First-principles data

Task: estimate the LDA on r²SCAN+rVV10 geometries result for a free-standing (001) slab of polar orthorhombic (Pca21) HfO2 with 6 cation layers (polar axis c, with 1 H2O taken up on each face and 1 × (H⁺ taken off on the positive face and H⁺ added on the negative face) per 26 Å² cell) (remark: not checked against measurements; rough, as the bare film leaves this phase).
Answer: energy change per cell on H2O uptake, relative to the bare film (negative if favourable) -3.755 eV

Task: estimate the LDA on r²SCAN+rVV10 geometries result for a free-standing (001) film of 6 cation layers cut from polar orthorhombic (Pca21) ZrO2 (polar axis c, with 1 HF taken up on each face per 27 Å² cell, faces named by its polarization as cut) (remark: not checked against measurements; the film left that phase as it relaxed, and what it became depends on the search; rough, as the bare film leaves this phase).
Answer: adsorption energy per HF relative to the bare film (negative if favorable) -3.066 eV

Task: estimate the LDA on r²SCAN+rVV10 geometries result for a free-standing (111) slab of polar orthorhombic (Pca21) Hf0.5Zr0.5O2 with 5 cation layers (polar axis c, Hf and Zr in alternate planes, at -3% biaxial strain, with 1 × (OH⁻ added on the positive face and H⁺ added on the negative face) per 43 Å² cell) (remark: not checked against measurements; rough, as the bare film leaves this phase).
Answer: E_ads per charge pair put on the faces of the bare film by taking up H2O (negative if favourable) -2.097 eV